First-principles data

r²SCAN predicts that TaAlSr$_{4}$O$_{8}$ [Cmmm, orthorhombic] has an aluminum electric field gradient (V$_{zz}$) of -0.74 ×10²¹ V/m², an asymmetry parameter of the electric field gradient at Al of 0.01, a magnitude of e²qQ/h at the Al site of 2.64 MHz, a highest nuclear quadrupole resonance frequency of aluminum of 0.791 MHz, a tantalum electric field gradient (V$_{zz}$) of 9.96 ×10²¹ V/m² and an asymmetry parameter of the electric field gradient at Ta of 0.12.
r2SCAN+rVV10 gives C$_{16}$H$_{20}$MnN$_{10}$O$_{4}$S$_{2}$ [P$\bar{1}$, triclinic] an E$_{hull}$ of 193 meV atom⁻¹, a cohesive energy per atom of 4.75 eV per atom and a theoretical density of 1.66 g/cc.
r²SCAN predicts that Sc3Au4Al7 [C2/m] has an unscreened free-carrier plasma energy ħω_p of 3.57 eV, a minimum Drude plasma frequency over polarization directions of 2.57 eV, a lowest plasmon energy of 14.93 eV, a −ε′/ε″ (633 nm) of 0.15, an absorptance averaged over the solar spectrum in the opaque limit of 40 % and a luminous transmittance of a 10 nm thick film of 24 %.
r²SCAN predicts that Co$_{11}$Sm$_{3}$B$_{4}$ [P6/mmm, hexagonal] has a theoretical density of 8.76 g/cc.
r²SCAN predicts that NpInO$_{4}$ [Cmmm, orthorhombic] has an electron effective mass along [100] of 2.5 m0, an electron m* (∥ b) of 2.9 m0 and an electron mass parallel to the c-axis of 7.6 m0.
r2SCAN + spin-orbit coupling predicts that BaK$_{4}$H$_{6}$ [Cmcm, orthorhombic] has a valence-band spin splitting of 0.00 meV, a coefficient α of the SOC-induced valence-band spin splitting of 0.00 eV Å, a conduction-band spin splitting of 0.00 meV and a linear spin-splitting coefficient of the conduction band of 0.00 eV Å.
r²SCAN predicts that SrCa3Pt [C2] has a total DOS at the Fermi energy calculated with SOC of 0.58 per eV per atom.
r²SCAN predicts that Sc13Al2 [P-1] has a magnetic moment of 0.05 Bohr magnetons per atom.